Simulation summary

## In dopant occupying Si site 1 in plane 1 of an amorphous Ti0.50Si0.50 contact to Si (1 Ti and 4 Si nearest neighbors, sample 10)
PET-MAD (a learned potential, unrelaxed) results
bulk-to-site segregation energy: -0.202 eV

## B-on-Si defect in atomic layer 4 (site 4, next to 4 Si atoms) of the Si/amorphous Ti0.50Si0.50 junction, sample 1
r2SCAN (our DFT code, unrelaxed) results
bulk-to-site segregation energy: -0.561 eV
shift in the Schottky barrier for electrons: 0.616 eV

## Ga impurity occupying Si site 3 in layer 2 of an amorphous Ti0.50(Si,Ge)0.50 contact to Si0.5Ge0.5 (2 Ge and 2 Si neighbors, wide sample 6)
HSE06+SOC results
bulk-to-site segregation energy: -0.443 eV
shift in the Schottky barrier for electrons: 0.207 eV

## As for Si in plane 1 (site 3, with 4 Ti and 3 Si as neighbours) at a contact of amorphous Ti0.62Si0.38 on Si, sample 2
r2SCAN (VASP, relaxed) results
bulk-to-site segregation energy: -0.814 eV
shift in the Schottky barrier for electrons: -0.129 eV
added volume ΔV from the dopant: -1.32 Å³

## Ga-on-Si defect in atomic layer 4 (site 4, next to 4 Si atoms) of the Si/amorphous Ti0.50Si0.50 junction, sample 14
r2SCAN (VASP, relaxed) results
bulk-to-site segregation energy: -0.693 eV
shift in the Schottky barrier for electrons: 0.541 eV
added volume ΔV from the dopant: 1.97 Å³

## As_Si at the a-Ti0.62(Si,Ge)0.38/Si0.5Ge0.5 contact (sample 3, plane 1, site 1, neighbors: 3 Ti, 2 Ge, 1 Si)
HSE06+SOC results
bulk-to-site segregation energy: -1.43 eV
shift in the Schottky barrier for electrons: -0.118 eV

## Sb for Si in plane 1 (site 2, with 2 Ti and 4 Si as neighbours) at a contact of amorphous Ti0.33Si0.67 on Si, sample 1
PET-MAD (a learned potential, unrelaxed) results
bulk-to-site segregation energy: -0.237 eV